Formula & Symmetry & System & Theory & Result \\
\hline
SrBaSb$_4$O$_{12}$ & P2/m & +1.5% uniaxial strain along [100] & DFT (PBEsol) & d$_{max}$ from Sb to its first coordination shell 2.030 Å; average transverse strain -0.534 % \\
InNi$_2$Sb & P2$_1$ & at 12 GPa & DFT (PBEsol) & d$_{max}$ from Sb to its first coordination shell 2.653 Å; relative change in volume ΔV/V$_0$ -8.988 % \\
Sn$_3$Ag$_{12}$Sb & Pmm2 & +0.5% uniaxial strain along [100] & DFT (PBEsol) & d$_{max}$ from Sb to its first coordination shell 3.010 Å; average transverse strain -0.193 % \\
In$_{2}$GaAlSbAs$_{3}$ & Pmm2, No. 25 & -1% uniaxial strain along [010] & DFT (PBEsol) & d$_{max}$ from Sb to its first coordination shell 2.759 Å; average transverse strain 0.269 % \\